Compound	System	Theory	Remark	Result
AlCl3 adsorbed on fluorinated monoclinic HfO2(001), with 7.6 bridging F per nm²	coverage 0.95 per nm², intact	RPA@PBEsol//r2SCAN+rVV10	not checked against measurements; one of several forms of this termination; counts from the monomer, though the vapour can be largely dimers; the surface is metastable, as it has a lower form	adsorption energy, negative when adsorption is favourable -2.16 eV
CH3NCH2 adsorbed on Si-terminated ZrSi2(021) (axes c < a < b)	-	detailed balance with unit sticking on RPBE//rev-vdW-DF2	the same calculation in rev-vdW-DF2 missed its lab check on binding energies	log₁₀ of the desorption rate coefficient in s⁻¹ at 200 °C 10.3; log₁₀ of the desorption rate coefficient in s⁻¹ at 300 °C 11.7; log₁₀ of the desorption rate coefficient in s⁻¹ at 400 °C 12.6
the reaction Al(N(CH3)2)2(iPr-amd)* → Al(N(CH3)2)(iPr-amd)* + N(CH3)2* on Al/Co-terminated CoAl(110)	iPr-amd: N,N'-diisopropylacetamidinate	optB88-vdW//rev-vdW-DF2	this method puts whole depositions too far uphill	energy change of the surface reaction, each species adsorbed on its own -0.73 eV
amorphous Si3N4 with 4.3 NH2 and 4.3 NH per nm²	C atom (bonded to 3 H and C; one of 3 alike) of intact adsorbed GaEt3, coverage 0.86 per nm²	r2SCAN on r2SCAN+rVV10 geometries	one small patch, and a learned potential made the glass; the surface is metastable, as it has a lower form	ground-state Bader charge of C 0.01 e; final-state partial charge on C from Bader analysis, including the charge of the core hole -1.09 e; increase in the adsorbate's Bader electron population with the core hole (an overestimate of the charge transfer) 0.07; range (max − min) of C 1s shifts over like atoms in the initial-state approximation 0.11 eV
NH₃ adsorbed on monolayer WS₂ (freestanding)	non-dissociative adsorption, θ = 0.72 nm⁻²	r2SCAN+rVV10	-	d_min(N_ads···S_surf), nonbonded 3.33 Å; largest change in N–H bond distance upon adsorption 0.000 Å
non-crystalline InGaZnO₄ formed by cooling at 3 kelvin per picosecond	11 O atoms (those within 4 Å of the defect) at interstitial H (charge -1; as H on metal; nearest metals Ga at 1.6 Å, Zn at 2.0 Å, Ga at 2.7 Å, Ga at 2.8 Å and Zn at 3.0 Å)	r²SCAN	not checked against measurements; a learned potential made the glass; usually not the lowest form at this charge; without the cell's charged background, about 0.2 eV higher per unit of positive charge	average initial-state O 1s BE shift vs. the same atoms in the defect-free cell -0.15 eV
loss of one H atom from adsorbed CHC(CF₃)O to the Ru(0001) surface, leaving CC(CF₃)O* and H*	-	optB88-vdW//rev-vdW-DF2	the same calculation in rev-vdW-DF2 missed its lab check	energy barrier for the surface reaction from the adsorbed initial state 0.51 eV
gas-phase reaction MnCp(CO)2(N2) → MnCp(CO)2 + N2	-	ωB97M-V//PBE0-D3(BJ)	this method missed its lab check; unsure, as CCSD(T) disagrees; a ground state's spin is unsure	bond dissociation enthalpy (BDE) at 298 K 77.3 kJ/mol; ΔG (298 K, 1 bar) 26 kJ/mol; ΔG (500 K, 1 bar) -9 kJ/mol; ΔG (700 K, 1 bar) -44 kJ/mol
imidazole adsorbed on dried amorphous SiO2, with strained, exposed Si and 1.4 free OH per nm²	non-dissociative adsorption, θ = 0.69 nm⁻²	HSE06-D3//r2SCAN+rVV10	the same calculation in r2SCAN+rVV10 missed its lab check; one small patch, and a learned potential made the glass; the surface is metastable, as it has a lower form	adsorption energy, negative when adsorption is favourable -1.96 eV
Si-doped t-HfO₂ (P42/nmc) at 6.25% of cation sites, with dopants filling successive neighbouring cation planes perpendicular to the polar-phase c axis	σ = 0, Hf₃₀Si₂O₆₄ supercell	r2SCAN+rVV10	the tetragonal cell is distorted, and is tetragonal only on average	density ρ 10.159 g/cm^3
isolated slab with 6 metal-atom layers built from bulk ferroelectric Pca21 Hf₀.₅Zr₀.₅O₂ in the (010) orientation	[001] polar axis, Hf and Zr on alternating atomic planes, HF adsorbed on both surfaces at 1 per 27 Å² each	one-shot HSE06 on r2SCAN+rVV10 orbitals and geometries	this method missed its lab check; sensitive to the arrangement of H; the k-mesh can miss a band edge	IE from the bulk valence band edge (two-face mean) 9.05 eV
P in place of one N atom 4.8 Å below the N-terminated ε-TaN(10-11) surface	-	BEEF-vdW on rescaled rev-vdW-DF2 geometries	the same calculation in rev-vdW-DF2 missed its lab check on pure metals	substitution energy (P taken from gaseous PH3 minus 3/2 H2, N returned to gaseous NH3 minus 3/2 H2) 2.87 eV